DFT results

- Si(111) surface with its remaining dangling bonds terminated by H, reaction SiH3CH3(g) → SiH2CH3* + H* (dissociative adsorption) at two neighbouring top atoms (bare Si and bare Si), 1.15 nm² surface cell: transition-state theory on HSE06-D3(BJ)//r²SCAN+rVV10 (remark: r2SCAN+rVV10 missed its lab check on barriers) log10 of the rate constant of crossing the barrier in s⁻¹ (from the adsorbed state, 800 °C) 11.1, log10 of the rate constant of crossing the barrier in s⁻¹ (from the adsorbed state, 1000 °C) 11.3
- Si0.5Ge0.5(001)-(2×1):H, with the reaction site excluded from the H coverage, reaction SiHCl3(g) → SiHCl2* + Cl* (dissociative adsorption) at the two atoms of one dimer (bare Si and bare Si), 2.46 nm² surface cell: transition-state theory on HSE06-D3(BJ)//r²SCAN+rVV10 (remark: r2SCAN+rVV10 missed its lab check on barriers; one random arrangement of the alloy) log10 of the rate constant of crossing the barrier in s⁻¹ (from the adsorbed state, 800 °C) 10.7, log10 of the rate constant of crossing the barrier in s⁻¹ (from the adsorbed state, 1000 °C) 10.8